Ir(111) with adsorbed NO; rev-vdW-DF2; minimum adsorbate–surface N–Ir distance 2.07 Å; length of the N–O bond in the adsorbed state 1.21 Å
NH₃ adsorbate on a clean IrO₂(110) substrate, 0.83 intact molecules per nm²; RPBE (remark: the thin slab distorts); shortest N-Ir bond length between adsorbate and surface 2.11 Å